Computed values

- gaseous Zn(GeH3)Cl, name: chloro(germyl)zinc: ωB97M-V//ωB97X-D3(BJ) change in the cation's energy on relaxing from the neutral's geometry -0.62 eV
- gaseous SnH2(NH2)2, name: diamidodihydridotin: ωB97M-V//ωB97X-D3(BJ) change in the cation's energy on relaxing from the neutral's geometry -0.62 eV
- gaseous BH2Br, name: bromoborane: ωB97M-V//ωB97X-D3(BJ) change in the cation's energy on relaxing from the neutral's geometry -0.01 eV, change in the anion's energy on relaxing from the neutral's geometry -0.14 eV
- gaseous SeBr4, name: selenium tetrabromide: ωB97M-V//ωB97X-D3(BJ) change in the cation's energy on relaxing from the neutral's geometry (the cation is rearranged) -1.04 eV, change in the anion's energy on relaxing from the neutral's geometry -1.19 eV
- gaseous ScBr2(NH2), name: amidodibromoscandium: ωB97M-V//ωB97X-D3(BJ) change in the cation's energy on relaxing from the neutral's geometry -0.81 eV, change in the anion's energy on relaxing from the neutral's geometry -0.24 eV
- gaseous GeMe3(SiMe3), name: trimethyl(trimethylsilyl)germane: ωB97M-V//ωB97X-D3(BJ) change in the cation's energy on relaxing from the neutral's geometry -0.84 eV
- gaseous GeCl4(NHMe2), name: tetrachloro(dimethylamine)germanium: ωB97M-V//ωB97X-D3(BJ) change in the cation's energy on relaxing from the neutral's geometry (the cation is in loosely held pieces) -2.23 eV, change in the anion's energy on relaxing from the neutral's geometry -1.26 eV
- gaseous SiH2(AsH3), name: (arsine)dihydridosilicon: ωB97M-V//ωB97X-D3(BJ) change in the cation's energy on relaxing from the neutral's geometry (the cation is rearranged) -1.00 eV